Calculated properties

crystal, symmetry, system, method, result
SrLa2Ag(110), No. 99, slab thickness = 10.6 Å, r²SCAN+D3(BJ)-ATM+SOC, work function 2.69 eV
LaZnSi(11-20), No. 187, slab thickness = 4.2 Å, r²SCAN+SOC, surface energy γ 1.28 J m-2